{"formula": "MgHgTeSe", "sg": "Pmm2", "xc": "HSE06", "density [g/cm³]": 5.766, "mean distance to the nearest neighbour [Å]": 2.675, "mean distance from Te to its 4 nearest neighbours [Å]": 2.792, "mean distance from Se to its 4 nearest neighbours [Å]": 2.659}
{"formula": "YSrB2O6", "sg": "R-3", "xc": "PBEsol", "remark": "doubtful: the average over energy may be far from the value at the Fermi level itself, and can even change the other way", "density of states within about 0.2 eV of the Fermi level [states/eV per atom]": 0.795}
{"formula": "NiLaSr2", "sg": "P4mm", "xc": "HISS", "density of states within about 0.2 eV of the Fermi level [states/eV per atom]": 0.822, "mean Fermi velocity [10⁵ m/s]": 3.084}
{"formula": "Pb2MgSe2Te", "sg": "Immm", "xc": "HSE06", "volume [Å³/atom]": 28.1}
{"formula": "In5N2PSbAs", "sg": "Cm", "xc": "SG4", "density of states within about 0.4 eV of the Fermi level [states/eV per atom]": 0.152}
{"formula": "In2Ga2Te3Se3", "sg": "Cm", "xc": "PBEsol+D3(BJ)", "remark": "doubtful: the gap is so narrow that the bands may be inverted", "mean electron effective mass [m_e]": 0.09}
{"formula": "Hg5MgSe4Te2", "sg": "P3m1", "xc": "PET-OMat-S (machine-learned potential)", "formation energy [eV/atom]": -0.32}
{"formula": "RhNb3", "sg": "Pm-3n", "case": "+1% biaxial strain in the (111) plane", "xc": "HSE06", "remark": "without LO-TO splitting", "highest zone-center phonon frequency [cm-1]": 323}
{"formula": "InGaK2O4", "sg": "P2/m", "xc": "LDA", "formation energy [eV/atom]": -1.98}
{"formula": "YInSc2N4", "sg": "Cmmm", "xc": "LDA", "shear modulus (Hill average) [GPa]": 125.7, "Young's modulus (Hill average) [GPa]": 312.9, "Poisson's ratio (Hill average)": 0.245, "longitudinal speed of sound in a polycrystal [km/s]": 7.857, "transverse speed of sound in a polycrystal [km/s]": 4.564}
{"formula": "HgRb2GeSe4", "sg": "I-4", "xc": "r²SCAN+D3(BJ)", "hole mass (harmonic mean over directions) [m_e]": 0.775}
{"formula": "BeCu2SnTe4", "sg": "I-4", "xc": "r2SCAN", "volume [Å³/atom]": 27.1}